According to r2SCAN, a Zn atom (bonded to 4 O; 2.25 Å from the defect) at interstitial H (charge +1; as a hydroxyl; nearest metals Zn at 2.2 Å, In at 2.4 Å, In at 2.6 Å, Ga at 2.6 Å and In at 2.9 Å) in amorphous phase of In-Ga-Zn-O with 3:1:1 cation stoichiometry (remark: not checked against measurements; a learned potential made the glass; without the cell's charged background, about 0.2 eV higher per unit of positive charge; with the core hole its sign may differ) has an initial-state contribution to the Zn 1s binding energy shift from the average over Zn atoms in the defect-free film of -0.13 eV and an initial-state Zn 1s core-level binding energy shift relative to the same atom in the defect-free structure of 0.35 eV.
According to PBEsol ΔSCF on r2SCAN geometries, an N atom (bonded to 3 Ti at 1.93 to 2.00 Å and 1 Hf at 2.08 Å; 2.3 Å from the defect's centre; 0.7 Å outside the electrode's outer plane that the polarization points towards) at interstitial F (1.6 Å into the electrode from the electrode's outer plane that the polarization points towards) in a stack of orthorhombic Hf0.5Zr0.5O2 between TiN(111) electrodes with 5.6 more O per nm² (remark: atoms' shifts narrowly missed their lab check; one small model of the interface; the oxide has a head-to-head domain wall; includes a wider rearrangement of the stack; atoms move off their sites; the defect has rebonded away from its first site) has a N 1s core-electron binding energy (CEBE) from the Fermi level, with one-line calibration to experiment of 396.28 eV, a N 1s core-level shift relative to the mean binding energy inside the defect-free electrode of -0.96 eV, a N 1s core-level shift in the initial-state approximation, relative to the average for atoms inside the electrode in the absence of the defect of -1.15 eV and a screening term of ΔBE(N 1s) vs. avg. BE inside the electrode without the defect of 0.19 eV.
According to BEEF-vdW on rescaled rev-vdW-DF2 geometries, migration of the O atom deeper into ScSi at its Sc-terminated (010) surface (axes c < a < b, the most weakly bound atom of an adsorbed layer of 5.2 O atoms/nm² (3 per cell), with the others left on the surface, from its most stable site up to 2.15 Å deep to that 2.15 to 4.3 Å deep) (remark: not checked against measurements; the saddle leads to a state with a displaced host atom) has an overall energy barrier without zero-point correction of 0.86 eV.
According to r2SCAN, a Sn atom occupying a P lattice site in zinc-blende AlP (net charge: +1, number of unpaired electrons: 2) (remark: rough, as its electronic state depends on the k-points) has an off-centre shift of tin relative to the lattice site of 0.10 Å.
According to r2SCAN, an O atom (bonded to 2 In and 1 Ga; 2.73 Å from the defect) at an O vacancy (charge +2; the missing O was bonded to 4 In; nearest metals In at 2.3 Å, In at 2.4 Å, In at 2.6 Å, In at 2.7 Å and Ga at 3.3 Å) in amorphous phase of In-Ga-Zn-O with 3:2:1 cation stoichiometry (remark: such values missed their lab check; a learned potential made the glass; the structure isn't a minimum in HSE06) has a C_Q(¹⁷O) of 5.07 MHz and an electric-field-gradient (EFG) asymmetry η of 0.65.
At the RPBE//rev-vdW-DF2 level, the reaction SiF(CH3)3* → SiF(CH3)2* + CH3* on W(110) (remark: a lower path, on which other bonds change too, may exist; only an estimate, as no saddle converged; the reactant is unbound in this method, so this means little) shows a forward activation barrier from the adsorbed reactant of 1.65 eV.
According to HSE06, a Mn atom occupying an Al lattice site in wurtzite AlN (charge state +1, total spin 3/2, point group approx. Cs) has a combined contribution of all aluminum atoms to the net spin magnetisation of 0.09 electrons, a combined contribution of all manganese atoms to the net spin magnetisation of 3.06 electrons and a combined contribution of all nitrogen atoms to the net spin magnetisation of -0.14 electrons.
At the detailed balance with unit sticking on r2SCAN+rVV10//rev-vdW-DF2 level, HI adsorbed on Al/Cu-terminated η2-CuAl(001) (axes b < c < a) (remark: the same calculation in rev-vdW-DF2 missed its lab check on binding energies; some starts fell apart, so it may be short-lived) shows a log10(k_des/s⁻¹) at 200 °C of 10.9, a log10(k_des/s⁻¹) at 300 °C of 11.5 and a log10(k_des/s⁻¹) at 400 °C of 11.9.
At the HSE06 ΔSCF on r2SCAN+rVV10 geometries level, a P atom (in a molecule with no bond to the surface; bonded to 3 C) of intact adsorbed PEt3 on (101) surface of α-cristobalite SiO2 with a single-silanol density of 4.9 nm⁻² (surface coverage 0.61 nm⁻²) (remark: its lab check passed, but had no case like this) shows an E_B(P 2p3/2) (adsorbate-free surface E_vac = 0, calibrated to one experimental line) of 135.63 eV.
At the transition-state theory on r2SCAN+rVV10 level, the reaction Si-C + HCl → Si-Cl + H-C of one molecule with one Si-C bond in a-SiOCN (11 at.% H, Si40O40N18C10H14 supercell) (for one typical 1.88 Å Si–C bond, with the attacked Si bonded to 2 O, 1 N and 1 C, and the leaving C to 4 Si at 105°, 111° and 122° to the bond) (remark: not checked against measurements; the glass is a bond-switching model; may be several orders of magnitude too high; the highest of 2 saddles; rough, as the saddle's unstable mode wasn't resolved; a higher saddle may lie on the way; no tunnelling or back reaction) shows a log₁₀ k (k in s⁻¹, from the reactant complex, 25 °C) of -26.1 and a decadic logarithm of the rate in s⁻¹, normalised per bond, with the dissolved molecules in equilibrium with 1 bar of gas at 25 °C of -26.3.
According to binary-encounter-Bethe (BEB) theory on G0W0 levels//ωB97X-D3(BJ), gaseous B(OH) (name: hydroxoboron) (remark: this method missed its lab check) has a maximum total electron-impact ionization cross section of 3.85 Å².
According to r2SCAN, an extra Ni atom in OSG (SiCOH) with a methyl group on every Si (charge state 0, averaged over the lowest-energy site in each cell) (remark: the glass is a bond-switching model) has a net atomic charge of Ni from Bader analysis of 0.13 e and a M_tot of 0.0 μ_B.